Calculated properties

intermetallic CoCuAl2 (Cmme, No. 67) by LDA -> density of states N(E) averaged over approximately E_F ± 0.2 eV 0.117 states/eV per atom
magnesium gallium oxide Mg2Ga2O5 (P63/mmc, No. 194), constrained to the Mg2In2O5 lattice by TASK -> R(589 nm) 8.343 %, index of refraction at 589 nm 1.812, extinction coefficient κ (λ = 589 nm) 0.000, index of refraction at 193 nm 1.844, extinction coefficient κ (λ = 193 nm) 0.379
vanadium selenide VSe (P63/mmc, No. 194), ε_[1-100] = +1.6%, uniaxial by HSE06 (remark: not the ground state) -> net magnetic moment μ 1.50 μB/atom
Mo2S2SeTe (P3m1) by LDA -> calculated E_g^dir 1.182 eV